Computed values

amorphous HfO2 surface bearing 6.7 OH groups per nm², reaction [C4H9S]* + LaCp3 → C5H5* + [C4H9S]La(C5H5)2 (LaCp3 = tris(cyclopentadienyl)lanthanum) at a full inhibitor layer of butanethiol (bound by BuSH + OH* → C4H9S* + H2O; 3.3 per nm²), less one molecule per cell,, 1.19 nm² supercell, gas pressure 10 Pa by transition-state theory on ωB97M-V//r2SCAN+rVV10 (remark: not checked against measurements; no saddle was found; one patch of a glass that a learned potential made; the products lie above the transition state; with estimated vibrations) -> log10 of the site-normalised net rate (s⁻¹) at 150 °C, parallel reactions not considered -24.7, log10 of the site-normalised net rate (s⁻¹) at 250 °C, parallel reactions not considered -16.0, log10 of the site-normalised net rate (s⁻¹) at 350 °C, parallel reactions not considered -11.8